Computed values

According to DFT (PBEsol), Na2ScO6I in R-3 (remark: without LO-TO splitting) has a maximum zone-center phonon frequency (no LO-TO splitting) of 791 1/cm.
According to HSE06+D3, a sheet of NiPSe3 in R-3 (1 layer) (remark: not the ground state) has an average nearest-neighbor distance of 2.266 Å, a thickness between the outermost atoms of 3.236 Å and a lattice parameter a of 6.150 Å.
At the hybrid DFT (HSE06) level, a Pd dopant on an Al site (Pd_Al) in β1-AlCu3 in Fm-3m, no. 225 (substituted fraction x = 1/8) (remark: doubtful) shows an energy of substitution of 0.36 eV.
At the DFT (r2SCAN) level, the (100) face of AlGa4Sb5 in I-4, no. 82 (t_film = 9.7 Å) (remark: doubtful: it includes the strain energy of another functional's geometry) shows a surface formation energy of 0.79 J m⁻².
According to MACE-MPA-0 (machine-learned potential), a neutral Mg-on-Ir antisite in SrMg8Ir4 in I4/mmm (52-atom cell, from the pure elements) has an E_f of 0.93 eV.
According to DFT (r2SCAN), the (010) face of AsB4P2Sb in Cm, no. 8 (t_film = 6.7 Å) has a calculated minimum vertical band gap of 0.966 eV.
At the DFT (PBEsol) level, Ti2CoNiPt4Al4 in Cm shows a compression modulus of 191 GPa.
According to DFT (LDA), spinel GeCu2O4 in I41/amd (remark: not the ground state) has a calculated highest occupied to lowest unoccupied eigenvalue gap of 0.131 eV.
According to DFT (PBEsol), a neutral Hg antisite on the Se site (Hg_Se) in Hg4SSe2Te in I-42m, no. 121 (pure-element reservoirs, 32-atom supercell) has an E_f of 1.77 eV.
At the DFT (LDA) level, AsPSc2 in P6_3/mmc, no. 194 shows a D(E) averaged from about 0.4 eV below to about 0.4 eV above EF of 0.197 states/eV per atom.
According to hybrid DFT (HSE06), Bi substituting for Nb (site 1 of 2) in HfNbN2 in P-6m2 (1 in 12) has a D(E) averaged from about 0.4 eV below to about 0.4 eV above EF of 0.224 states/eV per atom.
At the r2SCAN+SOC level, a Sn dopant on an In site (Sn_In) in InIr8La3 in R3m, no. 160 (substituted fraction x = 1/4) (remark: doubtful: it includes the strain energy of another functional's geometry) shows an energy of substitution of 0.39 eV.